Cu2CdWO6 (Pbca) | r2SCAN+U | shear modulus: 44 GPa | Young's modulus: 116 GPa
Ba3Cr2O8 (C2/c) | r2SCAN+U | shear modulus: 34 GPa | Young's modulus: 90 GPa
Ag2 Hg1 S2 Se2 Sn1 (C2) | r2SCAN+rVV10 | shear modulus: 12 GPa | Young's modulus: 33 GPa
La3Sc2Ga3O12 (lanthanum scandium gallium garnet) (Ia-3d) | DFT-r2SCAN | shear modulus: 75 GPa | Young's modulus: 192 GPa
O1 S3 Zr2 (P2_1/m) | r2SCAN+rVV10 | shear modulus: 29 GPa | Young's modulus: 74 GPa
Na1 P1 S2 Sc2 (P-3m1) | r2SCAN+rVV10 | shear modulus: 48 GPa | Young's modulus: 117 GPa
Ge1 In1 Ni3 Si1 (P-6m2) | DFT-r2SCAN | shear modulus: 74 GPa | Young's modulus: 190 GPa
CaIrO3 (Pnma) | DFT-r2SCAN | shear modulus: 72 GPa | Young's modulus: 191 GPa
FeNbO4 (ferric niobate) (Pmmn) | r2SCAN+U | shear modulus: 96 GPa | Young's modulus: 251 GPa
MgBeSe2 (I-42d) | DFT-r2SCAN | shear modulus: 30 GPa | Young's modulus: 78 GPa
Ga1 Hf2 O8 Ta1 (I-42m) | DFT-PBEsol | shear modulus: 41 GPa | Young's modulus: 115 GPa
Al1 Mg1 P3 Si1 (Cc) | DFT-r2SCAN | shear modulus: 42 GPa | Young's modulus: 109 GPa